Computed values

Task: estimate the rev-vdW-DF2 result for atomic H adsorbed on Rh(111) precovered with 6.0 N per nm² (1.01 nm² cell) (remark: the layer rearranges into a lower form than its reference).
Answer: shortest adsorbate-to-substrate H–Rh bond distance 1.81 Å